- oxygen adsorbed on a single atomic layer of osmium over iridium on palladium (111) subjected to +6.5% strain: BEEF-vdW (Quantum ESPRESSO) O chemisorption energy at 1/4 ML -3.30 eV, adsorption energy of oxygen on increasing the coverage from 1/4 to 1/2 ML -2.62 eV, oxygen adsorption energy for the coverage step from 1/2 to 1 ML -1.34 eV, Δφ(θ = 1/4 ML) 0.05 eV, ν⊥(O) at 1/4 ML 362 1/cm
- O adsorbed on a Ni/Cu/Ni(111) sandwich structure strained by +7%: r2SCAN (VASP) O chemisorption energy at 1/4 ML -3.17 eV, adsorption energy of oxygen on increasing the coverage from 1/4 to 1/2 ML -2.41 eV, Δφ(θ = 1/4 ML) 0.59 eV, ν⊥(O) at 1/4 ML 444 1/cm
- -2.5%-strained Al/V/Rh(111) surface (one Al layer) with adsorbed oxygen: PET-MAD (a learned potential) O chemisorption energy at 1/4 ML -5.01 eV, adsorption energy of oxygen on increasing the coverage from 1/4 to 1/2 ML -4.93 eV, oxygen adsorption energy for the coverage step from 1/2 to 1 ML -5.25 eV, ν⊥(O) at 1/4 ML 455 1/cm
- oxygen adsorbed on V(110): RPA (GPAW) O chemisorption energy at 1/4 ML -5.03 eV, adsorption energy of oxygen on increasing the coverage from 1/4 to 1/2 ML -4.55 eV, oxygen adsorption energy for the coverage step from 1/2 to 1 ML -3.48 eV
- oxygen on a monolayer of Pt on Ir(111): HSE06 (our DFT code, free layers: 2, k points: 12, layers: 4, vacuum ang: 18) O chemisorption energy at 1/4 ML -0.453 eV, adsorption energy of oxygen on increasing the coverage from 1/4 to 1/2 ML -0.0152 eV, oxygen adsorption energy for the coverage step from 1/2 to 1 ML 1.35 eV, Δφ(θ = 1/4 ML) 0.50 eV
- oxygen on a monolayer of Au on Hf(0001) at -4% strain: PET-MAD (a learned potential) O chemisorption energy at 1/4 ML -0.878 eV, adsorption energy of oxygen on increasing the coverage from 1/4 to 1/2 ML -0.378 eV, oxygen adsorption energy for the coverage step from 1/2 to 1 ML 1.03 eV, ν⊥(O) at 1/4 ML 317 1/cm
- oxygen on Mo(110) at +2% strain: HSE06 (our DFT code) O chemisorption energy at 1/4 ML -4.16 eV, adsorption energy of oxygen on increasing the coverage from 1/4 to 1/2 ML -4.07 eV, oxygen adsorption energy for the coverage step from 1/2 to 1 ML -3.37 eV, Δφ(θ = 1/4 ML) 0.07 eV
- chemisorbed O on 1 ML Ni/Co(0001) strained by +4%: PET-MAD (a learned potential) O chemisorption energy at 1/4 ML -3.65 eV, adsorption energy of oxygen on increasing the coverage from 1/4 to 1/2 ML -2.82 eV, oxygen adsorption energy for the coverage step from 1/2 to 1 ML -1.20 eV, ν⊥(O) at 1/4 ML 512 1/cm